Computed values

Calculations on MoNiTa₂ (#123) with MACE-MPA-0 (machine-learned potential) yield a lowest zone-centre optic mode frequency (negative when imaginary) of 73.96 cm⁻¹. With DFT-PBEsol, we obtain for Ba5Bi2OSe (P4/mmm) an average volume per atom of 36.6 Å^3/atom. With LMBJ, we obtain for BiNa₂SbSe₄ (#10) (remark: doubtful) a hole effective mass (harmonic mean over directions) of 1.002 m_e. Calculations on Al₇Ti (#10) with EAM (force field) yield a bulk modulus B of 64 GPa. Calculations on As₃In₅O₂S (#25) (ε_[100] = -0.8%, uniaxial) with DFT-r2SCAN yield a strain energy per atom of 0.426 meV/atom and a uniaxial tensile stress (negative in compression) of -0.655 GPa. Calculations on FeMn₂Si (#216) with DFT (LDA) (remark: not the ground state; doubtful) yield a DOS near E_F (about ±0.2 eV) of 0.504 states/eV per atom, a Fermi velocity averaged over the Fermi surface of 1.569 10⁵ m/s, a spin polarization around the Fermi energy of 69.02 % and a maximum atom-resolved spin moment of 2.440 Bohr magnetons. With r²SCAN+D3(BJ), we obtain for NbSSe₃W (#156) (under biaxial strain of -1.6% in the (0001) plane) a lowest zone-centre optic mode frequency (negative when imaginary) of 23.90 cm⁻¹. With r²SCAN+D4, we obtain for ordered InBr₂.₅Cl₀.₅ (#1) a ΔH_f of -1.26 eV/atom. Calculations on La2RhCuC (P4/mmm) with HSE12+SOC yield a calculated electronic band gap of 0.00 eV. Calculations on ordered In₀.₂₅Ga₀.₇₅P₀.₅Sb₀.₅ (#156) (under biaxial strain of +1.5% in the (0001) plane) with r²SCAN+SOC yield a DOS near E_F (about ±0.2 eV) of 0.026 states/eV per atom, a strain energy per atom of 5.042 meV/atom and a mean in-plane stress (negative in compression) of 2.028 GPa. Calculations on SnGe7C4 (P3m1) (-0.5% uniaxial strain along [11-20]) with GFN1-xTB (tight binding) yield a DOS near E_F (about ±0.4 eV) of 0.145 states/eV per atom, a strain energy per atom of 0.180 meV/atom and a uniaxial tensile stress (negative in compression) of -0.646 GPa. With SCAN, we obtain for IrMgScSn (#216) a calculated electronic band gap of 0.71 eV. With DFT-HSE06, we obtain for Ni4InSb (C2/m) an average volume per atom of 13.6 Å^3/atom. With DFT-r2SCAN, we obtain for PtGaSi (P4/nmm) a ρ_ph(300 K) in the ab plane of 16.53 micro-ohm cm, a phonon-limited resistivity along the c axis at 300 K of 22.65 micro-ohm cm, an electron-phonon interaction constant lambda of 0.682 and an electronic mean free path at T = 300 K of 6.992 nm. With DFT-HSE06, we obtain for CuRhTi (#15) (under biaxial strain of +4.5% in the (010) plane) a calculated electronic band gap of 0.00 eV. Calculations on Fe5In (P-3m1) with optB88-vdW yield an average volume per atom of 13.0 Å^3/atom. Calculations on FeMnRu₄Ti₂ (#139) with DFT-HSE06 yield a ΔH_f of -0.54 eV/atom. With DFT-r2SCAN, we obtain for RbSe₄TeTl (#8) a ΔH_f of -0.49 eV/atom. In the lab, unstrained CdSe (P63mc) shows a band gap of 1.7 eV (bulk). Calculations on wurtzite CdSe (P63mc) (-1.5% uniaxial strain along [11-20]) with WC yield a calculated direct band gap of 0.590 eV. Experimentally, unstrained ZnS (β, F-43m) has a band gap of 3.6 eV (0 K). With HISS, we obtain for zinc-blende ZnS (#216) (ε_[001] = -1%, uniaxial) a calculated direct band gap of 3.899 eV. With HSEsol, we obtain for InGaTe2 (P4/mmm) (at 6 GPa) a DOS near E_F (about ±0.2 eV) of 0.356 states/eV per atom. Calculations on Br₆LiRb₂Rh (#164) (uniaxial [112̄0] strain of +3%, laterally clamped) with DFT-r2SCAN yield a mean distance to the closest neighbouring atom of 2.744 Å, a minimum first-shell coordination distance d_min of Rb of 3.591 Å and a distance from rubidium to the furthest atom in its first coordination sphere of 3.804 Å. Calculations on CdGaBiTe (R3m) (on the lattice of CdAlBiTe) with DFT-HSE06 yield a calculated electronic band gap of 0.00 eV. Calculations on AsB₂P (#115) (under +1.5% shear between [100] and [001]) with DFT-HSE06 yield a calculated direct band gap of 2.007 eV.